Simulation summary

According to LDA, Pb2MgSSe2 (space group Imm2) has a theoretical minimum vertical band gap of 1.041 eV.
At the HSE06 level, Sr2IrPtIn4 (space group Amm2) shows a theoretical Eg of 0.0 eV.
At the PBEsol level, B4PAs2Sb (space group Pmm2) (-0.5% biaxial strain in the (100) plane) shows a volume of 14 Å^3/atom.
At the PBEsol level, TiRuAl2 (space group F-43m) (remark: without LO-TO splitting) shows a highest Γ-point phonon frequency of 380 cm^-1.
According to AM05, CoN (space group F-43m) (at 12 GPa) (remark: without LO-TO splitting) has a highest Γ-point phonon frequency of 690 cm^-1.
Measurements on unstrained TiSi (orthorhombic, Pnma) find a resistivity of 63 μΩ cm. According to r2SCAN, FeB-type TiSi (space group Pnma) (-1% biaxial strain in the (001) plane) has an electron-phonon resistivity at 300 K of 20 μΩ-cm.
At the PBEsol level, Ba3Be3As2PH3 (space group R3) shows a mean electronic dielectric constant ε∞ of 9.656 and a direction-averaged n(0) of 3.107.
At the LDA level, CdZn3Hg2S5Se (space group Cm) (+2.4% biaxial strain in the (001) plane) shows a volume of 23 Å^3/atom.
At the MS2 level, Rb3AuBr2 (space group Immm) shows a theoretical Eg of 3.5 eV.
According to LDA (VWN), SrPb2Bi (space group P4/mmm) (+1.6% biaxial strain in the (110) plane) has an average vF of 6.339 10⁵ m/s.
According to r2SCAN+D4, KHCl2 (space group I4/mcm) has a static dielectric constant ε0 of 8.
At the MS-PBEl level, Ba2CuZn (space group R3m) (at 3 GPa) shows a volume of 33 Å^3/atom.
At the SCAN level, YBiV2O8 (space group I-4m2) (remark: doubtful: it includes the strain energy of another functional's geometry) shows a formation energy per atom of -2.7 eV per atom.
According to MS-B86bl, YSc2InN (space group P4/mmm) has a density of states within about 0.4 eV of the Fermi energy of 0.493 states/eV per atom.
According to PBEsol, In5GaP2Bi4 (space group C2) has an incompressibility of 44 GPa.
According to LDA, RbMgAgTe2 (space group I-4m2) has a theoretical Eg of 1.5 eV.